InSbTe2 [R-3m, rhombohedral] was studied in MACE-MPA-0 (machine-learned potential), where its atomic volume equals 34 Å³ per atom. Within MACE-MPA-0 (machine-learned potential), Rb2Cs2TeSSe4 [Cm, monoclinic] is found to have an atomic volume of 40 Å³ per atom. Within HSE, HfZrTaNbSn2 [C2] is found to have an atomic volume of 21 Å³ per atom. Within r²SCAN, Ir3CoAg4Te8 [R-3m, rhombohedral] is found to have an atomic volume of 27 Å³ per atom. Cd2AgCu3Ge2S2Te6 [P1, triclinic] was studied in HSE, where its atomic volume equals 27 Å³ per atom. Within GGA-PBEsol, AgCuBa2F12 [C2/m, monoclinic] is found to have an atomic volume of 14 Å³ per atom. PdZrSc2 [P4/mmm, tetragonal] was studied in r²SCAN, where its atomic volume equals 21 Å³ per atom. Within PET-OMat-S (machine-learned potential), Ca2Au2Al [C2/c] is found to have an atomic volume of 24 Å³ per atom. Within r2SCAN+rVV10, Zr2Co2Al [P4/mbm] is found to have an atomic volume of 16 Å³ per atom. Within r²SCAN, YAl3N4 [Pm-3m] is found to have an atomic volume of 10 Å³ per atom. IrK2Cl2Br4 [C2/m, monoclinic] was studied in SevenNet-0 (machine-learned potential), where its atomic volume equals 32 Å³ per atom. Ga4Mo2Zr [I4/mmm, tetragonal] was studied in GGA-PBEsol, where its atomic volume equals 16 Å³ per atom.